Simulation summary

compound; system; functional; remark; O 1s core-level binding energy shift, referenced to the mean line inside orthorhombic Hf0.5Zr0.5O2 without the defect [eV]
amorphous SiO2 with an orthorhombic Hf0.5Zr0.5O2(100) overlayer; "O atom (bonded to 1 Si at 1.60 Å and 1 Hf at 2.03 Å with an angle of 100°; 4.4 Å from the defect's centre; 0.7 Å into the amorphous SiO2 from the interface) at an O vacancy (charge 0; 0.6 Å into the amorphous SiO2 from the interface) in a stack"; r2SCAN ΔSCF on HSE06 geometries; "atoms' shifts narrowly missed their lab check; one small model of the interface; the alloy is an ordered stand-in; includes a wider rearrangement of the stack; includes this model's interface dipole"; -0.26